First-principles data

At the r2SCAN meta-GGA level, BCr8 [Pmmn] shows a ρ of 6.65 g/cm³, an energy relative to competing phases of 14 meV/atom, a cohesion energy of 3.87 eV per atom and a N(E_F) of 0.24 per eV per atom.

According to HSE06 hybrid DFT, Fe4O7Pb [C2/c] has a calculated electronic band gap of 3.82 eV.

At the r2SCAN meta-GGA level, Mn4TiW3 [Im-3m] shows a heat of formation of 0.11 eV per atom.

According to r2SCAN meta-GGA, Ba2MoPdTe4 [P1] has a ρ of 6.08 g/cm³, an energy relative to competing phases of 74 meV/atom, a cohesion energy of 4.02 eV per atom and a N(E_F) of 0.17 per eV per atom.